r2SCAN+rVV10 with HSE06 band edges run on Ag(001) on SiC(110) (zinc blende structure) finished: n-SBH = 0.58 eV [observed: Ag on SiC (6H): Schottky barrier for electrons 1.45 eV (n-type, cleaved in vacuum, C-V)]
r2SCAN with HSE06 band edges run on Ti3Ir contact to Cd2SeTe(001) (remark: this method failed its lab check) finished: n-SBH = 0.05 eV, p-SBH = 1.05 eV
r2SCAN+rVV10 run on Fm-3m iridium(100)/R-3c Al6Ge5(11-20) junction finished: minimum distance across the interface d_min = 2.45 Å, interfacial dipole = 0.93 eV
r2SCAN+rVV10 run on Pm-3m cobalt aluminide (110)/P-62m CaAgAs(10-10) junction finished: minimum distance across the interface d_min = 2.39 Å, interfacial dipole = 1.36 eV
r2SCAN run on crystalline W on amorphous ZrO2 with 4.5 O/nm² between them (remark: a learned potential made the glass) finished: Φ_m,vac (separated metal slab) = 5.726 eV, unrelaxed work of separation = 4.454 J/m^2
r2SCAN+rVV10 with HSE06 band edges run on R-3m copper aluminum oxide (01-12)/P-4m2 InGaSb2(100) [zincblende (110)] heterointerface finished: valence band offset E_v(CuAlO2) − E_v(InGaSb2) = -1.64 eV, conduction band offset E_c(CuAlO2) − E_c(InGaSb2) = 1.74 eV
HSE06 run on I-42d ZnSnAs2(101) on I-42d ZnGeAs2(101), fit 2 (remark: not checked against measurements) finished: valence band offset E_v(ZnSnAs2) − E_v(ZnGeAs2) = 0.03 eV, conduction band offset E_c(ZnSnAs2) − E_c(ZnGeAs2) = -0.36 eV
r2SCAN with HSE06 band edges run on yttrium dihydride contact to β-Ga2O3(001) (remark: this method failed its lab check) finished: n-SBH = -0.09 eV, p-SBH = 4.28 eV
r2SCAN run on PtZn on amorphous HfO2 (remark: a learned potential made the glass) finished: Φ_m,vac (separated metal slab) = 4.326 eV, unrelaxed work of separation = 1.501 J/m^2
HSE06 run on interface of CoSi2(001) on Si(001), with half a plane of Co (remark: an idealized interface; the same calculation in r2SCAN failed its lab check) finished: electron Schottky barrier height = 0.81 eV, barrier height for hole injection from the contact = 0.35 eV
r2SCAN run on Nb2Se3 contact to 4H-SiC(000-1) finished: interface energy per unit area = 2.05 J/m^2
r2SCAN run on interstitial Na at the Ge/Si0.25Ge0.75(001) interface, 0.79×10¹⁴ cm⁻² (remark: the alloy is an ordered stand-in) finished: energy of segregation to the interface from within Si0.25Ge0.75 = -0.02 eV, interface segregation energy E_seg with respect to bulk Ge = -0.01 eV
HSE06+SOC run on Ge0.21875Si0.78125/Ge0.0625Si0.9375 interface on Si0.75Ge0.25(001) finished: conduction band offset E_c(Ge0.0625Si0.9375) − E_c(Ge0.21875Si0.78125) = -0.134 eV, valence band offset E_v(Ge0.21875Si0.78125) − E_v(Ge0.0625Si0.9375) = 0.088 eV, theoretical band gap of Ge0.21875Si0.78125 = 1.023 eV, theoretical band gap of Ge0.0625Si0.9375 = 0.978 eV
r2SCAN+rVV10 run on C2/c Ta2O5(111) on Im-3m W(100) (remark: an idealized interface; this method failed its lab check) finished: frozen-ion A/C of the interface = -2.4 m²/F, EOT increase with ions held fixed = -0.8 Å
r2SCAN+rVV10 run on I41/a hafnium germanate (001)/P21 HZO(001) [ferroelectric hafnia (100)] junction finished: work of separation per unit area = 3.38 J/m^2, minimum distance across the interface d_min = 2.11 Å, interfacial dipole = -0.33 eV
r2SCAN+rVV10 with HSE06 band edges run on gallium(010) in contact with scandium disilicate (110) finished: n-SBH = 1.97 eV